{"formula": "gaseous CoCl(CO)2", "case": "name: dicarbonylchlorocobalt", "xc": "binary-encounter-Bethe (BEB) theory on G0W0 levels//ωB97X-D3(BJ)", "remark": "not checked against measurements", "total electron-impact ionization cross section at 70 eV [Å²]": 12.4, "total electron-impact ionization cross section at 100 eV [Å²]": 12.8, "total electron-impact ionization cross section at 200 eV [Å²]": 11.2, "total electron-impact ionization cross section at 500 eV [Å²]": 7.19, "total electron-impact ionization cross section at 1000 eV [Å²]": 4.54}
{"formula": "gaseous ZnH(hmds)", "case": "name: (bis(trimethylsilyl)amido)hydridozinc", "xc": "binary-encounter-Bethe (BEB) theory on G0W0 levels//ωB97X-D3(BJ)", "remark": "not checked against measurements", "total electron-impact ionization cross section at 70 eV [Å²]": 31.2, "total electron-impact ionization cross section at 100 eV [Å²]": 30.2, "total electron-impact ionization cross section at 200 eV [Å²]": 24.0, "total electron-impact ionization cross section at 500 eV [Å²]": 14.3, "total electron-impact ionization cross section at 1000 eV [Å²]": 8.76}
{"formula": "gaseous MoCl2(OMe)", "case": "name: dichloro(methoxo)molybdenum", "xc": "binary-encounter-Bethe (BEB) theory on G0W0 levels//ωB97X-D3(BJ)", "remark": "not checked against measurements", "total electron-impact ionization cross section at 70 eV [Å²]": 16.9, "total electron-impact ionization cross section at 100 eV [Å²]": 16.4, "total electron-impact ionization cross section at 200 eV [Å²]": 13.0, "total electron-impact ionization cross section at 500 eV [Å²]": 7.64, "total electron-impact ionization cross section at 1000 eV [Å²]": 4.63}
{"formula": "gaseous BeF", "case": "name: beryllium monofluoride", "xc": "binary-encounter-Bethe (BEB) theory on G0W0 levels//ωB97X-D3(BJ)", "remark": "not checked against measurements", "total electron-impact ionization cross section at 70 eV [Å²]": 3.06, "total electron-impact ionization cross section at 100 eV [Å²]": 3.03, "total electron-impact ionization cross section at 200 eV [Å²]": 2.53, "total electron-impact ionization cross section at 500 eV [Å²]": 1.58, "total electron-impact ionization cross section at 1000 eV [Å²]": 0.988}
{"formula": "gaseous AlCl(OH2)", "case": "name: aquachloroaluminium", "xc": "binary-encounter-Bethe (BEB) theory on G0W0 levels//ωB97X-D3(BJ)", "remark": "not checked against measurements", "total electron-impact ionization cross section at 70 eV [Å²]": 9.84, "total electron-impact ionization cross section at 100 eV [Å²]": 9.25, "total electron-impact ionization cross section at 200 eV [Å²]": 7.02, "total electron-impact ionization cross section at 500 eV [Å²]": 4.00, "total electron-impact ionization cross section at 1000 eV [Å²]": 2.39}
{"formula": "gaseous Fe(CO)5", "case": "name: pentacarbonyliron", "xc": "binary-encounter-Bethe (BEB) theory on G0W0 levels//ωB97X-D3(BJ)", "remark": "not checked against measurements", "total electron-impact ionization cross section at 70 eV [Å²]": 17.6, "total electron-impact ionization cross section at 100 eV [Å²]": 18.3, "total electron-impact ionization cross section at 200 eV [Å²]": 16.2, "total electron-impact ionization cross section at 500 eV [Å²]": 10.4, "total electron-impact ionization cross section at 1000 eV [Å²]": 6.57}
{"formula": "gaseous ZrO2", "case": "name: zirconium dioxide", "xc": "binary-encounter-Bethe (BEB) theory on G0W0 levels//ωB97X-D3(BJ)", "remark": "not checked against measurements", "total electron-impact ionization cross section at 70 eV [Å²]": 9.23, "total electron-impact ionization cross section at 100 eV [Å²]": 9.16, "total electron-impact ionization cross section at 200 eV [Å²]": 7.55, "total electron-impact ionization cross section at 500 eV [Å²]": 4.58, "total electron-impact ionization cross section at 1000 eV [Å²]": 2.81}
{"formula": "gaseous BMe2(CH2SiMe3)", "case": "name: dimethyl(trimethylsilylmethyl)borane", "xc": "binary-encounter-Bethe (BEB) theory on Hartree-Fock orbitals with an ωB97M-V threshold", "remark": "not checked against measurements", "total electron-impact ionization cross section at 70 eV [Å²]": 22.2, "total electron-impact ionization cross section at 100 eV [Å²]": 21.5, "total electron-impact ionization cross section at 200 eV [Å²]": 16.7, "total electron-impact ionization cross section at 500 eV [Å²]": 9.67, "total electron-impact ionization cross section at 1000 eV [Å²]": 5.82}
{"formula": "gaseous SnH2F", "case": "name: fluorodihydridotin", "xc": "binary-encounter-Bethe (BEB) theory on G0W0 levels//ωB97X-D3(BJ)", "remark": "not checked against measurements", "total electron-impact ionization cross section at 70 eV [Å²]": 5.79, "total electron-impact ionization cross section at 100 eV [Å²]": 5.63, "total electron-impact ionization cross section at 200 eV [Å²]": 4.51, "total electron-impact ionization cross section at 500 eV [Å²]": 2.68, "total electron-impact ionization cross section at 1000 eV [Å²]": 1.63}
{"formula": "gaseous Hf(iPr)(OMe)3", "case": "name: isopropyltrimethoxohafnium", "xc": "binary-encounter-Bethe (BEB) theory on G0W0 levels//ωB97X-D3(BJ)", "remark": "not checked against measurements", "total electron-impact ionization cross section at 70 eV [Å²]": 29.0, "total electron-impact ionization cross section at 100 eV [Å²]": 28.4, "total electron-impact ionization cross section at 200 eV [Å²]": 22.8, "total electron-impact ionization cross section at 500 eV [Å²]": 13.5, "total electron-impact ionization cross section at 1000 eV [Å²]": 8.23}
{"formula": "gaseous CH2tBu", "case": "name: neopentyl radical", "xc": "binary-encounter-Bethe (BEB) theory on G0W0 levels//ωB97X-D3(BJ)", "remark": "not checked against measurements", "total electron-impact ionization cross section at 70 eV [Å²]": 14.7, "total electron-impact ionization cross section at 100 eV [Å²]": 14.2, "total electron-impact ionization cross section at 200 eV [Å²]": 11.2, "total electron-impact ionization cross section at 500 eV [Å²]": 6.47, "total electron-impact ionization cross section at 1000 eV [Å²]": 3.90}
{"formula": "gaseous Ti(CH2Ph)Cl3", "case": "name: (benzyl)trichlorotitanium", "xc": "binary-encounter-Bethe (BEB) theory on G0W0 levels//ωB97X-D3(BJ)", "remark": "not checked against measurements", "total electron-impact ionization cross section at 70 eV [Å²]": 30.3, "total electron-impact ionization cross section at 100 eV [Å²]": 29.3, "total electron-impact ionization cross section at 200 eV [Å²]": 23.0, "total electron-impact ionization cross section at 500 eV [Å²]": 13.3, "total electron-impact ionization cross section at 1000 eV [Å²]": 8.06}